First-principles data

We ran BLYP on TaNbSnO6 (Cm) (remark: doubtful: the cell and its end members may not have kept one structure) and found that its energy of mixing from Ta2SnO6 and Nb2SnO6 in the C2/m structure is -2.153 meV/atom.